First-principles data

Crystal  Space group  Theory  R2SCAN gap with the coupling [eV]
Ag2Ga2GeO6  C2/m, No. 12  r²SCAN + spin-orbit coupling  1.42
FrCl4F  C2/m, No. 12  r²SCAN + spin-orbit coupling  2.62
LaAlV2O8  P-3m1, No. 164  r²SCAN + spin-orbit coupling  3.61
Cs3Tl3CdCl8  R-3m, No. 166  r²SCAN + spin-orbit coupling  3.79